Mg₃Si₂ [P4/mbm] by HSE06 hybrid DFT -> average DOS within approximately ±0.4 eV of the Fermi level 0.246 states/eV per atom
ZnGeAs2 [P-4m2], In substituting for Ge, 1 in 8 by DFT (PBEsol) (remark: doubtful) -> average DOS within approximately ±0.4 eV of the Fermi level 0.213 states/eV per atom
RuCo₂CuAl₄ [P4/mmm] by DFT (PBEsol) -> average DOS within approximately ±0.4 eV of the Fermi level 0.366 states/eV per atom
CrRh₂Sb [I4/mmm] by DFT (PBEsol) -> average DOS within approximately ±0.4 eV of the Fermi level 0.614 states/eV per atom, maximum spin magnetic moment on a single atom 2.968 μ_B
CaPd₂GeP [Fmm2] by DFT (PBEsol) -> average DOS within approximately ±0.4 eV of the Fermi level 0.460 states/eV per atom
Ti₈Ir₂Ga [C2/m] by EV93 -> average DOS within approximately ±0.4 eV of the Fermi level 1.066 states/eV per atom
FePtNi₂ [P4/mmm], neutral platinum vacancy (V_Pt), periodic cell with 32 atoms by DFT (PBEsol) -> average DOS within approximately ±0.4 eV of the Fermi level 0.907 states/eV per atom, DOS spin polarization near E_F -52.93 %, net magnetic moment of the simulation cell (spin only) 37.58 μ_B, maximum spin magnetic moment on a single atom 3.054 μ_B
Sr₂AgGa [Amm2], substitutional potassium on the strontium site (K_Sr) (next to 4 Ag and 3 Ga), 1 in every 12 substituted by DFT (PBEsol) -> average DOS within approximately ±0.4 eV of the Fermi level 0.768 states/eV per atom
SrAu₂Zn₂ [I4/mmm], substitutional cadmium on the zinc site (Cd_Zn), doped with 25% cadmium by r2SCAN+SOC -> average DOS within approximately ±0.4 eV of the Fermi level 0.391 states/eV per atom
VPt₂S₆ [P3̄m1], substitutional antimony on the vanadium site (Sb_V), 1 in every 4 substituted by EV93 -> average DOS within approximately ±0.4 eV of the Fermi level 0.313 states/eV per atom, DOS spin polarization near E_F 57.56 %, net magnetic moment of the simulation cell (spin only) 3.563 μ_B, maximum spin magnetic moment on a single atom 1.294 μ_B
VPt₁₄Zn [P4/mmm], neutral platinum vacancy (Vac_Pt) (site 1 of 5), periodic cell with 32 atoms by HSE06 hybrid DFT -> average DOS within approximately ±0.4 eV of the Fermi level 0.772 states/eV per atom
Ag₉Zn₂Al [P4/mmm], neutral silver vacancy (V_Ag) (site 3 of 4), periodic cell with 24 atoms by DFT (PBEsol) -> average DOS within approximately ±0.4 eV of the Fermi level 0.290 states/eV per atom
Cu₃BiS₄ [Pmn2₁], substitutional tin on the bismuth site (Sn_Bi), 1 in every 4 substituted by r2SCAN+D3(BJ)-ATM -> average DOS within approximately ±0.4 eV of the Fermi level 0.594 states/eV per atom
Ta₅Nb₂MoC₈ [C2/m], neutral boron interstitial (Bᵢ), periodic cell with 32 atoms by r2SCAN meta-GGA -> average DOS within approximately ±0.4 eV of the Fermi level 0.284 states/eV per atom
C11b Cr₂Al, substitutional copper on the chromium site (Cu_Cr), 1 in every 18 substituted by HSE06 hybrid DFT -> average DOS within approximately ±0.4 eV of the Fermi level 0.414 states/eV per atom
NiCo₂Ge₂ [Pmma], substitutional arsenic on the germanium site (As_Ge) (9-fold site), 1 in every 12 substituted by r2SCAN+SOC -> average DOS within approximately ±0.4 eV of the Fermi level 0.650 states/eV per atom
Au₅Ag₂In₆Sb₂ [P1] by DFT (PBEsol) -> average DOS within approximately ±0.4 eV of the Fermi level 0.316 states/eV per atom
AgCu₄Al₃ [P3m1], substitutional gold on the copper site (Au_Cu) (next to 6 Al and 6 Cu), doped with 25% gold by optB88-vdW -> average DOS within approximately ±0.4 eV of the Fermi level 0.296 states/eV per atom
Y₂Ni₄ZnAs₃ [P4̄m2], neutral nickel vacancy (V_Ni) (site 2 of 3), periodic cell with 30 atoms by DFT (PBEsol) -> average DOS within approximately ±0.4 eV of the Fermi level 0.527 states/eV per atom
Mg4Ag4Bi3Sb [I4mm] by WC -> average DOS within approximately ±0.4 eV of the Fermi level 0.219 states/eV per atom
B2 RuAl [Pm-3m], Be substituting for Al, 12.5% Be by MS-PBEl (remark: doubtful) -> average DOS within approximately ±0.4 eV of the Fermi level 0.818 states/eV per atom
Sr₃Fe₂SnO₉ [P3̄] by vdW-DF-cx -> average DOS within approximately ±0.4 eV of the Fermi level 0.239 states/eV per atom, DOS spin polarization near E_F -20.25 %, maximum spin magnetic moment on a single atom 2.998 μ_B
Ni3Fe [P63/mmc] by r2SCAN meta-GGA -> average DOS within approximately ±0.4 eV of the Fermi level 0.634 states/eV per atom, DOS spin polarization near E_F -59.45 %, maximum spin magnetic moment on a single atom 3.192 μ_B [measured: Ni3Fe (Cu3Au type, Pm-3m): ordered moment = 2.97 μB (for Fe, ordered, neutron diffraction)]
YWO₄ [C2/c], substitutional barium on the yttrium site (Ba_Y), 1 in every 4 substituted by r2SCAN-L -> average DOS within approximately ±0.4 eV of the Fermi level 0.296 states/eV per atom